Computed values

Compound  Space group  System  Method  Remark  Result
Pt  Fm-3m  Cd on Pt's site at the intrinsic stacking fault on (111)  PBEsol on r2SCAN geometries  not checked against measurements  segregation energy at the site closest to the fault plane (negative = bound) -0.111 eV
substitutional Sb at the Ta site 0.8 Å below the Si-terminated TaSi2(10-12) surface  -  Sb displaced from the lattice site after relaxation  r2SCAN+rVV10 on rescaled rev-vdW-DF2 geometries  the same calculation in rev-vdW-DF2 missed its lab check on pure metals; metastable, as the impurity lies lower away from the site; reference state: metastable, as a structure with a displaced host atom lies lower  solute segregation energy (zero at the corresponding site 4.2 Å deep, negative where this site is more stable) -3.78 eV
Ru_Sc in ScSi(010) (Sc-terminated, top-plane site)  -  axes c < a < b  BEEF-vdW on rescaled rev-vdW-DF2 geometries  the same calculation in rev-vdW-DF2 missed its lab check on pure metals; reference state: run without spin, though it may be magnetic  solute segregation energy (zero at the corresponding site 4.8 Å deep, negative where this site is more stable) -0.39 eV
Si  P63/mmc  Bi on Si's site at the I3 (T2) stacking fault on (0001), defect charge of +1  HSE06 on r2SCAN geometries (VASP)  not checked against measurements  segregation energy at the site closest to the fault plane (negative = bound) -0.013 eV